Simulation summary

## monoclinic hafnium(IV) oxide, substitutional carbon on the oxygen site neighboring a vacant oxygen site, on the O site with 4 Hf neighbours at a mean 2.20 Å and the O site with 3 Hf neighbours at a mean 2.08 Å, net spin 0 μB at charge +2 and 1 μB at charge +1, in a metastable form at charge +1
HSE06 hybrid DFT results
remark: it has rearranged away from the named sites; one charge is never the lowest (negative U); the host also self-traps holes; such energies were too low in their lab check
vertical luminescence energy for valence-band hole capture, initial defect charge +1: 3.07 eV
vertical hole photoionization energy of the defect in charge state +2: 5.58 eV

## 4H-SiC in P63mc, P on C's site next to a vacancy of C, on the hexagonal site of C and the quasi-cubic site of C, net spin 0 μB at charge +1 and 1 μB at charge 0
r2SCAN meta-GGA results
remark: one charge is never the lowest (negative U); such energies were too low in their lab check
Eem^vert (e⁻ capture, initial q = +1): 0.28 eV
vertical photoionisation energy for electron release from charge state 0: 1.44 eV
vertical luminescence energy for valence-band hole capture, initial defect charge 0: 1.17 eV
vertical hole photoionization energy of the defect in charge state +1: 2.33 eV

## diamond cubic Si in Fd-3m, Ge on Si's site next to interstitial N, net spin 0 μB at charge +1 and 1 μB at charge 0
DD-r2SCAN results
remark: such values missed their lab check
Eem^vert (e⁻ capture, initial q = +1): 0.61 eV
vertical photoionisation energy for electron release from charge state 0: 0.89 eV
vertical luminescence energy for valence-band hole capture, initial defect charge 0: 0.26 eV
vertical hole photoionization energy of the defect in charge state +1: 0.54 eV

## rutile TiO2 in P42/mnm, Mo on Ti's site, net spin 0 μB at charge +2 and 1 μB at charge +1
HSE06 hybrid DFT results
remark: depends on the cell's size; the host also self-traps holes; such energies were too low in their lab check
vertical luminescence energy for valence-band hole capture, initial defect charge +1: 1.15 eV
vertical hole photoionization energy of the defect in charge state +2: 3.32 eV

## hexagonal La2O3 in P-3m1, Cu on La's site, net spin 1 μB at charge -1 and 0 μB at charge -2
DD-r2SCAN results
remark: it has rearranged away from the named sites; the host also self-traps holes; such values missed their lab check
vertical luminescence energy for valence-band hole capture, initial defect charge -2: 1.43 eV
vertical hole photoionization energy of the defect in charge state -1: 5.28 eV

## beta-Ga2O3 in C2/m, Be on Ga's site, on the Ga site with 4 O neighbours at a mean 1.84 Å, net spin 1 μB at charge 0 and 0 μB at charge -1
HISS results
remark: such values missed their lab check
Eem^vert (e⁻ capture, initial q = 0): 1.72 eV
vertical photoionisation energy for electron release from charge state -1: 5.23 eV

## baddeleyite (zirconium(IV) oxide), substitutional iron on the zirconium site, net spin 5 μB at charge -1 and 4 μB at charge -2
HSE06 hybrid DFT results
remark: the host also self-traps holes; such energies were too low in their lab check
vertical luminescence energy for valence-band hole capture, initial defect charge -2: 2.50 eV
vertical hole photoionization energy of the defect in charge state -1: 4.37 eV

## cubic yttrium sesquioxide in Ia-3, native oxygen interstitial, net spin 0 μB at charge +2 and 1 μB at charge +1
r2SCAN meta-GGA results
remark: one charge would lose its carrier to a band; such energies were too low in their lab check
Eem^vert (e⁻ capture, initial q = +2): 1.29 eV

## HfZrO4 in Pc, Al on Hf's site, net spin 1 μB at charge 0 and 0 μB at charge -1
r2SCAN meta-GGA results
remark: the same atoms are lower as another defect; such energies were too low in their lab check
Eem^vert (e⁻ capture, initial q = 0): 2.78 eV

## bixbyite diindium trioxide, substitutional zinc on the indium site, on the In site with 6 O neighbours at a mean 2.19 Å, net spin 1 μB at charge 0 and 0 μB at charge -1, in a metastable form at charge 0
r2SCAN meta-GGA results
remark: the same atoms are lower as another defect; such energies were too low in their lab check
Eem^vert (e⁻ capture, initial q = 0): 0.64 eV

## diamond-cubic germanium in Fd-3m, gallium at a substitutional site neighboring sulfur at a substitutional site, net spin 0 μB at charge +1 and 1 μB at charge 0
HISS results
remark: such values missed their lab check
Eem^vert (e⁻ capture, initial q = +1): 0.20 eV
vertical photoionisation energy for electron release from charge state 0: 0.29 eV
vertical luminescence energy for valence-band hole capture, initial defect charge 0: 0.77 eV
vertical hole photoionization energy of the defect in charge state +1: 0.86 eV

## hexagonal gallium mononitride, tantalum in an interstitial position, net spin 1 μB at charge +2 and 0 μB at charge +1, in a metastable form at charge +2
HISS results
remark: the same atoms are lower as another defect; such values missed their lab check
Eem^vert (e⁻ capture, initial q = +2): 0.84 eV
vertical photoionisation energy for electron release from charge state +1: 2.55 eV
vertical luminescence energy for valence-band hole capture, initial defect charge +1: 1.51 eV
vertical hole photoionization energy of the defect in charge state +2: 3.22 eV

## beta-trisilicon tetranitride, substitutional titanium on the silicon site neighboring hydrogen in an interstitial position, net spin 0 μB at charge -1 and 1 μB at charge -2
DD-r2SCAN results
remark: such values missed their lab check
Eem^vert (e⁻ capture, initial q = -1): 1.15 eV
vertical photoionisation energy for electron release from charge state -2: 2.78 eV
vertical luminescence energy for valence-band hole capture, initial defect charge -2: 4.17 eV
vertical hole photoionization energy of the defect in charge state -1: 5.80 eV

## C in Fd-3m, Pt on C's site, net spin 0 μB at charge 0 and 1 μB at charge -1, in a metastable form at charge -1
r2SCAN meta-GGA results
remark: the spin is unsure; such energies were too low in their lab check
Eem^vert (e⁻ capture, initial q = 0): 0.78 eV
vertical photoionisation energy for electron release from charge state -1: 1.06 eV
vertical luminescence energy for valence-band hole capture, initial defect charge -1: 3.30 eV
vertical hole photoionization energy of the defect in charge state 0: 3.58 eV